Simulation summary

Crystal & Symmetry & Functional & Result \\
\hline
Ba2CaTaO6 & C2/m & r2SCAN & Bader partial charge averaged over Ba sites 1.60 e; Bader partial charge averaged over Ca sites 1.57 e; Bader partial charge averaged over Ta sites 2.99 e; Bader partial charge averaged over O sites -1.29 e \\
Mg5NiPd2In2 & P4/mbm & r2SCAN & Bader partial charge averaged over Mg sites 1.51 e; Bader partial charge averaged over Ni sites -2.63 e; Bader partial charge averaged over Pd sites -2.00 e; Bader partial charge averaged over In sites -0.47 e \\
La2IrAuZn4 & Amm2 & r2SCAN & Bader partial charge averaged over La sites 1.45 e; Bader partial charge averaged over Ir sites -1.46 e; Bader partial charge averaged over Au sites -1.21 e; Bader partial charge averaged over Zn sites -0.06 e \\
Tl3Sm2HoTe6 & C2/m & r2SCAN+rVV10 & Bader partial charge averaged over Tl sites 0.50 e; Bader partial charge averaged over Sm sites 1.74 e; Bader partial charge averaged over Ho sites 1.77 e; Bader partial charge averaged over Te sites -1.13 e \\
ordered Hg0.25Cd0.75S & P-43m & r2SCAN+rVV10 & Bader partial charge averaged over Hg sites 0.59 e; Bader partial charge averaged over Cd sites 0.93 e; Bader partial charge averaged over S sites -0.85 e \\
TiNbSi2Sb2 & P4mm & r2SCAN & Bader partial charge averaged over Ti sites 1.27 e; Bader partial charge averaged over Nb sites 0.94 e; Bader partial charge averaged over Si sites -0.52 e; Bader partial charge averaged over Sb sites -0.59 e \\
Mg9In4 & I4/m & r2SCAN & Bader partial charge averaged over Mg sites 1.10 e; Bader partial charge averaged over In sites -2.48 e \\
Sc4SiAsSe2 & P2/m & r2SCAN & Bader partial charge averaged over Sc sites 1.64 e; Bader partial charge averaged over Si sites -1.92 e; Bader partial charge averaged over As sites -1.77 e; Bader partial charge averaged over Se sites -1.42 e \\
Au8Sn2Bi & C2/m & r2SCAN & Bader partial charge averaged over Au sites -0.30 e; Bader partial charge averaged over Sn sites 0.87 e; Bader partial charge averaged over Bi sites 0.69 e \\
Rh6PtCu & C2/m & r2SCAN & Bader partial charge averaged over Rh sites 0.01 e; Bader partial charge averaged over Pt sites -0.30 e; Bader partial charge averaged over Cu sites 0.24 e \\
Mg8V5O16 & P1 & r2SCAN+U & Bader partial charge averaged over Mg sites 1.75 e; Bader partial charge averaged over V sites 1.97 e; Bader partial charge averaged over O sites -1.49 e \\
Mg2ZnSn2 & Ibam & r2SCAN & Bader partial charge averaged over Mg sites 1.48 e; Bader partial charge averaged over Zn sites -0.51 e; Bader partial charge averaged over Sn sites -1.23 e \\
RbNaZrCl6 & P-31c & r2SCAN+rVV10 & Bader partial charge averaged over Rb sites 0.89 e; Bader partial charge averaged over Na sites 0.88 e; Bader partial charge averaged over Zr sites 2.47 e; Bader partial charge averaged over Cl sites -0.71 e \\
NiRhIr2 & Pmm2 & r2SCAN & Bader partial charge averaged over Ni sites 0.27 e; Bader partial charge averaged over Rh sites -0.02 e; Bader partial charge averaged over Ir sites -0.12 e \\
Y4Rh2Ga & R-3m & r2SCAN & Bader partial charge averaged over Y sites 1.51 e; Bader partial charge averaged over Rh sites -2.37 e; Bader partial charge averaged over Ga sites -1.28 e \\
Ti2Mn2Ir2GeSi & P-4m2 & r2SCAN & Bader partial charge averaged over Ti sites 1.43 e; Bader partial charge averaged over Mn sites 0.02 e; Bader partial charge averaged over Ir sites -1.69 e; Bader partial charge averaged over Ge sites 0.06 e; Bader partial charge averaged over Si sites 0.40 e \\
Na4ZnBr6 & Cc & r2SCAN+rVV10 & Bader partial charge averaged over Na sites 0.88 e; Bader partial charge averaged over Zn sites 1.00 e; Bader partial charge averaged over Br sites -0.75 e \\
BaAt2O7H2 & C2/c & r2SCAN & Bader partial charge averaged over Ba sites 1.69 e; Bader partial charge averaged over At sites 2.63 e; Bader partial charge averaged over O sites -1.17 e; Bader partial charge averaged over H sites 0.63 e \\
DyCo3B2 & P6/mmm & r2SCAN & Bader partial charge averaged over Dy sites 1.50 e; Bader partial charge averaged over Co sites -0.18 e; Bader partial charge averaged over B sites -0.48 e \\
Th2IrAs2 & P6_3/mmc & r2SCAN & Bader partial charge averaged over Th sites 1.89 e; Bader partial charge averaged over Ir sites -1.27 e; Bader partial charge averaged over As sites -1.26 e \\
ZrCuZn2 & F-43m & r2SCAN & Bader partial charge averaged over Zr sites 1.41 e; Bader partial charge averaged over Cu sites -0.73 e; Bader partial charge averaged over Zn sites -0.34 e \\
Na2TbMoO4(PO4) & Ibca & r2SCAN & Bader partial charge averaged over Na sites 0.91 e; Bader partial charge averaged over Tb sites 2.29 e; Bader partial charge averaged over Mo sites 2.71 e; Bader partial charge averaged over P sites 3.88 e; Bader partial charge averaged over O sites -1.34 e \\
Ag2HgHF6 & Pc & r2SCAN & Bader partial charge averaged over Ag sites 1.05 e; Bader partial charge averaged over Hg sites 1.31 e; Bader partial charge averaged over H sites 0.75 e; Bader partial charge averaged over F sites -0.69 e \\
YNiCu2Zn & Imm2 & r2SCAN & Bader partial charge averaged over Y sites 1.73 e; Bader partial charge averaged over Ni sites -0.78 e; Bader partial charge averaged over Cu sites -0.46 e; Bader partial charge averaged over Zn sites -0.03 e \\
La3CoTe & P6_3/m & r2SCAN+rVV10 & Bader partial charge averaged over La sites 0.90 e; Bader partial charge averaged over Co sites -1.13 e; Bader partial charge averaged over Te sites -1.57 e \\
Cd2SiTe4 & I-42m & r2SCAN+rVV10 & Bader partial charge averaged over Cd sites 0.58 e; Bader partial charge averaged over Si sites 0.94 e; Bader partial charge averaged over Te sites -0.52 e \\
CsTlAl2Cl8 & R-3 & r2SCAN+rVV10 & Bader partial charge averaged over Cs sites 0.89 e; Bader partial charge averaged over Tl sites 0.81 e; Bader partial charge averaged over Al sites 2.46 e; Bader partial charge averaged over Cl sites -0.83 e \\
RbMgMnCl6 & C2 & r2SCAN+U+rVV10 & Bader partial charge averaged over Rb sites 0.89 e; Bader partial charge averaged over Mg sites 1.74 e; Bader partial charge averaged over Mn sites 1.62 e; Bader partial charge averaged over Cl sites -0.71 e \\
AgBi(IO3)4 & Cc & r2SCAN+rVV10 & Bader partial charge averaged over Ag sites 0.76 e; Bader partial charge averaged over Bi sites 2.16 e; Bader partial charge averaged over I sites 2.69 e; Bader partial charge averaged over O sites -1.14 e \\
Li15Au4 & I-43d & r2SCAN & Bader partial charge averaged over Li sites 0.85 e; Bader partial charge averaged over Au sites -3.18 e \\
La2Ir4ZnGa3 & P-4m2 & r2SCAN & Bader partial charge averaged over La sites 1.67 e; Bader partial charge averaged over Ir sites -1.23 e; Bader partial charge averaged over Zn sites 0.32 e; Bader partial charge averaged over Ga sites 0.42 e \\
SrCu & P6_3/mmc & r2SCAN+rVV10 & Bader partial charge averaged over Sr sites 0.90 e; Bader partial charge averaged over Cu sites -0.90 e \\